Calculated properties

## Al5La3S12 [Ia-3d, #230], at 300 K
r2SCAN results
lattice component of thermal conductivity (κl): 3.8 W m⁻¹ K⁻¹
lattice thermal conductivity of a polycrystal with 100 nm grains: 1.9 W m⁻¹ K⁻¹
phonon thermal diffusivity: 2.3 mm²/s

## Cu10Te4S13 [Cm], Ni on Cu's site, site 2a at 0 0 0
HSE06 results
(+1/0) level relative to the valence band maximum: 0.15 eV
(+1/0) level's depth below the conduction band minimum: 1.10 eV

## RuRbHCl6 [P-1, #2]
r2SCAN+rVV10 shifted to the HSE06 gap results
index of refraction n for 589 nm light: 1.84

## WSi2N4/Bi2Se3 van der Waals heterostructure
r2SCAN+rVV10 with HSE06 band edges results
remark: unreliable, as it has next to no gap; this method failed a lab check: barrier for holes
valence band offset of Bi2Se3 with respect to WSi2N4: -0.566 eV

## AlGaMnSe4 [I-4, #82]
r2SCAN + spin-orbit coupling results
Mn orbital moment for magnetization along [0.03 0.21 1]: 0.013 μ_B
Mn orbital moment for magnetization along [1 0.18 −0.02]: 0.011 μ_B

## YbHCl [P4/nmm]
GW (G0W0 from r2SCAN) results
calculated band-gap energy: 1.55 eV

## AlPtNi2 [P4/mmm, #123]
r2SCAN results
electric field gradient asymmetry η at the nickel nucleus: 0.07
principal EFG component Vzz at the Pt site: -17.7 ×10²¹ V/m²
electric field gradient asymmetry η at the platinum nucleus: 0.00

## Ir3Nb2Mg [P4/mmm, #123]
r2SCAN results
unsigned quadrupole coupling constant (QCC) of Nb: 1.83 MHz
frequency of the uppermost Nb NQR line: 0.305 MHz